Simulation summary

Q: What does PET-OMat-S (machine-learned potential) give for BeOsPb (space group I4mm)?
A: The G_Hill is 68.20 GPa, the VRH Young's modulus is 168.3 GPa, the elastic stiffness constant C11 is 251.4 GPa, the elastic stiffness constant C12 is 84.27 GPa, the elastic stiffness constant C13 is 32.81 GPa and the elastic stiffness constant C33 is 175.0 GPa.

Q: What does r2SCAN meta-GGA give for Ag2O3 (space group Fdd2)?
A: The G_Hill is 38.76 GPa, the VRH Young's modulus is 102.5 GPa, the Poisson's ratio νH in the Hill approximation is 0.322, the polycrystalline longitudinal sound velocity is 4.589 km s⁻¹ and the shear sound speed (polycrystalline) is 2.351 km s⁻¹.

Q: What does PET-OMat-S (machine-learned potential) give for Ge2SeSn4Te5 (space group P3m1)?
A: The G_Hill is 11.70 GPa, the VRH Young's modulus is 30.74 GPa, the elastic stiffness constant C11 is 56.41 GPa, the elastic stiffness constant C12 is 16.62 GPa, the elastic stiffness constant C13 is 23.91 GPa and the elastic stiffness constant C33 is 25.39 GPa.

Q: What does DFT (PBEsol) give for MgSi4Sr7 (space group P-43m) (remark: doubtful: two programs disagree under PBEsol)?
A: The G_Hill is 6.33 GPa, the VRH Young's modulus is 17.81 GPa and the Poisson's ratio νH in the Hill approximation is 0.407.

Q: What does DFT-LDA give for BiK2O6Ta (space group Fm-3m)?
A: The G_Hill is 106.4 GPa, the VRH Young's modulus is 261.4 GPa, the Poisson's ratio νH in the Hill approximation is 0.228, the polycrystalline longitudinal sound velocity is 6.564 km s⁻¹ and the shear sound speed (polycrystalline) is 3.894 km s⁻¹.

Task: estimate the PET-OMat-S (machine-learned potential) result for Ba2AuCuP2 (space group P-6m2).
Answer: G_Hill 30.63 GPa, VRH Young's modulus 78.29 GPa, elastic stiffness constant C11 107.7 GPa, elastic stiffness constant C12 39.22 GPa, elastic stiffness constant C13 39.12 GPa and elastic stiffness constant C33 82.86 GPa

Q: What does PET-OMat-S (machine-learned potential) give for KNaLiAs (space group R3m)?
A: The G_Hill is 11.20 GPa, the VRH Young's modulus is 27.05 GPa, the elastic stiffness constant C11 is 47.94 GPa, the elastic stiffness constant C12 is 9.87 GPa, the elastic stiffness constant C13 is 1.96 GPa and the elastic stiffness constant C33 is 24.90 GPa.

Q: What does PET-OMAD-S (machine-learned potential) give for AgBr3INa3 (space group Pm-3m)?
A: The G_Hill is 11.52 GPa, the VRH Young's modulus is 29.87 GPa, the elastic stiffness constant C11 is 48.18 GPa, the elastic stiffness constant C12 is 12.54 GPa, the elastic stiffness constant C44 is 8.54 GPa and the highest Γ-point phonon frequency of the simulation cell is 206.2 1/cm.

Task: estimate the DFT (PBEsol) result for LiSr2AgO4 (space group P4/mmm).
Answer: G_Hill 51.24 GPa, VRH Young's modulus 130.4 GPa, elastic stiffness constant C11 237.0 GPa, elastic stiffness constant C12 50.73 GPa and elastic stiffness constant C13 33.18 GPa

Task: estimate the PET-OMAD-S (machine-learned potential) result for CdGa4P4Se (space group R3m).
Answer: G_Hill 38.60 GPa, VRH Young's modulus 98.25 GPa, elastic stiffness constant C11 128.7 GPa, elastic stiffness constant C12 45.43 GPa, elastic stiffness constant C13 37.20 GPa and elastic stiffness constant C33 151.7 GPa

Q: What does PET-MAD-S 1.6 (machine-learned potential) give for SnHfSi2O8 (space group Cmm2)?
A: The G_Hill is 143.7 GPa, the VRH Young's modulus is 359.7 GPa, the Poisson's ratio νH in the Hill approximation is 0.252, the polycrystalline longitudinal sound velocity is 8.037 km s⁻¹, the shear sound speed (polycrystalline) is 4.628 km s⁻¹ and the Debye temperature from elastic constants is 711.9 K.

Q: What does MACE-MPA-0 (machine-learned potential) give for GaIrPdZn (space group F-43m)?
A: The G_Hill is 40.75 GPa, the VRH Young's modulus is 113.7 GPa, the elastic stiffness constant C11 is 200.9 GPa, the elastic stiffness constant C12 is 171.8 GPa, the elastic stiffness constant C44 is 78.69 GPa and the Poisson's ratio νH in the Hill approximation is 0.396.

Task: estimate the r2SCAN meta-GGA result for MgS6Ta2 (space group C2/m).
Answer: G_Hill 8.72 GPa, VRH Young's modulus 23.49 GPa, Poisson's ratio νH in the Hill approximation 0.346, polycrystalline longitudinal sound velocity 3.003 km s⁻¹ and shear sound speed (polycrystalline) 1.455 km s⁻¹

Q: What does MACE-MPA-0 (machine-learned potential) give for Nb2RuTa2 (space group I4/mmm)?
A: The G_Hill is 75.51 GPa, the VRH Young's modulus is 205.7 GPa, the elastic stiffness constant C11 is 378.7 GPa, the elastic stiffness constant C12 is 204.0 GPa, the elastic stiffness constant C13 is 167.4 GPa and the elastic stiffness constant C33 is 399.6 GPa.

Task: estimate the PET-OMat-S (machine-learned potential) result for HfMn2Nb (space group P4/mmm).
Answer: G_Hill 65.97 GPa, VRH Young's modulus 175.3 GPa, elastic stiffness constant C11 318.3 GPa, elastic stiffness constant C12 96.80 GPa, elastic stiffness constant C13 96.92 GPa and elastic stiffness constant C33 315.1 GPa

Q: What does DFT (PBEsol) give for AgInMnS3 (space group P1)?
A: The G_Hill is 15.26 GPa, the VRH Young's modulus is 42.30 GPa, the highest Γ-point phonon frequency of the simulation cell is 333.4 1/cm, the maximum site-projected spin moment is 3.956 μ_B, the Poisson's ratio νH in the Hill approximation is 0.386 and the polycrystalline longitudinal sound velocity is 4.216 km s⁻¹.

Task: estimate the PET-OMAD-S (machine-learned potential) result for Heusler GaHfNi2.
Answer: G_Hill 35.95 GPa, VRH Young's modulus 100.4 GPa, elastic stiffness constant C11 196.7 GPa, elastic stiffness constant C12 144.5 GPa, elastic stiffness constant C44 44.53 GPa and Poisson's ratio νH in the Hill approximation 0.397

Task: estimate the PET-OMat-S (machine-learned potential) result for C2VW (space group P-6).
Answer: G_Hill 142.3 GPa, VRH Young's modulus 368.4 GPa, elastic stiffness constant C11 451.4 GPa, elastic stiffness constant C12 244.3 GPa, elastic stiffness constant C13 158.8 GPa and elastic stiffness constant C33 674.4 GPa

Q: What does PET-OMAD-S (machine-learned potential) give for CaAgPtGe2 (space group I-4m2)?
A: The G_Hill is 29.92 GPa, the VRH Young's modulus is 81.10 GPa, the elastic stiffness constant C11 is 137.8 GPa, the elastic stiffness constant C12 is 50.41 GPa, the elastic stiffness constant C13 is 79.73 GPa and the elastic stiffness constant C33 is 158.9 GPa.

Q: What does PET-MAD-S 1.6 (machine-learned potential) give for Br4CsFr3I4 (space group Amm2)?
A: The G_Hill is 4.82 GPa, the VRH Young's modulus is 12.39 GPa, the Poisson's ratio νH in the Hill approximation is 0.286, the polycrystalline longitudinal sound velocity is 1.872 km s⁻¹, the shear sound speed (polycrystalline) is 1.025 km s⁻¹ and the Debye temperature from elastic constants is 92.86 K.

Q: What does PET-OMAD-S (machine-learned potential) give for CsNa2BN2 (space group I4/mmm)?
A: The G_Hill is 22.03 GPa, the VRH Young's modulus is 56.39 GPa, the elastic stiffness constant C11 is 71.47 GPa, the elastic stiffness constant C12 is 27.12 GPa, the elastic stiffness constant C13 is 31.61 GPa and the elastic stiffness constant C33 is 61.57 GPa.

Task: estimate the MACE-MPA-0 (machine-learned potential) result for Cu2Sn2As3Sb (space group C2).
Answer: G_Hill 17.86 GPa, VRH Young's modulus 48.47 GPa, Poisson's ratio νH in the Hill approximation 0.357, polycrystalline longitudinal sound velocity 3.770 km s⁻¹, shear sound speed (polycrystalline) 1.777 km s⁻¹ and Debye temperature from elastic constants 200.7 K

Q: What does SevenNet-0 (machine-learned potential) give for Ge2ScY (space group Amm2)?
A: The G_Hill is 21.30 GPa, the VRH Young's modulus is 58.88 GPa, the Poisson's ratio νH in the Hill approximation is 0.382, the polycrystalline longitudinal sound velocity is 4.521 km s⁻¹, the shear sound speed (polycrystalline) is 1.974 km s⁻¹ and the Debye temperature from elastic constants is 239.8 K.

Task: estimate the PET-OMat-S (machine-learned potential) result for Al5TiY4 (space group P4/mmm).
Answer: G_Hill 32.11 GPa, VRH Young's modulus 83.42 GPa, elastic stiffness constant C11 83.28 GPa, elastic stiffness constant C12 68.87 GPa, elastic stiffness constant C13 58.10 GPa and elastic stiffness constant C33 85.82 GPa